Computed values

c-elemental silicon, substitutional technetium dopant (TcSi), charge 0, spin 1/2, about D2d symmetry, nucleus: Tc with 4 Si at 2.37 Å, part of the defect and with the most spin by r2SCAN on HSE06 geometries (remark: not checked against measurements) → quadrupole coupling eQVzz/h of ⁹⁹Tc -28.8 MHz